Computed values

Mo2Ru3 (P-3m1) by DFT-r2SCAN => a-axis lattice constant 2.730 angstrom, unit-cell parameter c 22.46 angstrom, crystallographic density Dx 11.34 g cm⁻³, average distance from each atom to its closest neighbor 2.672 angstrom, d_min(Mo–first shell) 2.697 angstrom, longest Mo–X distance (X = first-shell neighbor) 2.947 angstrom